{"compound": "C₁₂H₉ClN₂O", "space_group": "P1̄, #2", "method": "r2SCAN+rVV10 shifted to the HSE06 gap", "refractive index at 589 nm (at 34° from b)": 1.53, "refractive index at 589 nm (at 22° from a)": 1.95, "refractive index at 589 nm (at 41° from c)": 2.22}
{"compound": "SrZnO2", "space_group": "Pnma", "method": "r2SCAN shifted to the HSE06 gap", "refractive index at 589 nm (along a)": 1.91, "refractive index at 589 nm (along b)": 1.95, "refractive index at 589 nm (along c)": 1.95}
{"compound": "AuScSe₂", "space_group": "R3̄m, #166", "method": "r2SCAN+rVV10 shifted to the HSE06 gap", "refractive index at 589 nm (across c)": 2.94, "refractive index at 589 nm (along c)": 3.28}
{"compound": "beta-Na₂PO₃F", "method": "r2SCAN shifted to the HSE06 gap", "refractive index at 589 nm (along a)": 1.50, "refractive index at 589 nm (along b)": 1.47, "refractive index at 589 nm (along c)": 1.49}
{"compound": "AgCuF₆", "space_group": "P312, #149", "method": "r2SCAN shifted to the HSE06 gap", "refractive index at 589 nm (across c)": 2.50, "refractive index at 589 nm (along c)": 2.72}
{"compound": "LaYO₃", "space_group": "Ibca, #73", "method": "r2SCAN shifted to the HSE06 gap", "refractive index at 589 nm (along a)": 1.95, "refractive index at 589 nm (along b)": 1.96, "refractive index at 589 nm (along c)": 1.96}
{"compound": "YBi₂ScO₆", "space_group": "R3, #146", "method": "r2SCAN shifted to the HSE06 gap with spin–orbit coupling", "refractive index at 589 nm (across c)": 2.39, "refractive index at 589 nm (along c)": 2.33}
{"compound": "Ca₂TeO₅", "space_group": "C2/c, #15", "method": "r2SCAN shifted to the HSE06 gap", "refractive index at 589 nm (at 17° from c)": 1.87, "refractive index at 589 nm (at 16° from a)": 1.90, "refractive index at 589 nm (along b)": 1.90}
{"compound": "CdC4O4·2H2O", "space_group": "P21/c", "method": "r2SCAN+rVV10 shifted to the HSE06 gap", "refractive index at 589 nm (nearly perpendicular to the ab plane)": 1.55, "refractive index at 589 nm (along b)": 2.01, "refractive index at 589 nm (at 5° from a)": 2.02}
{"compound": "AuSc₂NpO₈", "space_group": "C2/m, #12", "method": "r2SCAN shifted to the HSE06 gap", "refractive index at 589 nm (at 26° from a)": 2.17, "refractive index at 589 nm (at 33° from c)": 2.44, "refractive index at 589 nm (along b)": 2.48}
{"compound": "Rb₂UO₂F₄", "space_group": "C2/m, #12", "method": "r2SCAN shifted to the HSE06 gap", "refractive index at 589 nm (at 36° from c)": 1.52, "refractive index at 589 nm (along b)": 1.55, "refractive index at 589 nm (at 38° from a)": 1.69}
{"compound": "MgPuI₆", "space_group": "P3̄1m, #162", "method": "r2SCAN+rVV10 shifted to the HSE06 gap", "refractive index at 589 nm (across c)": 2.27, "refractive index at 589 nm (along c)": 2.34}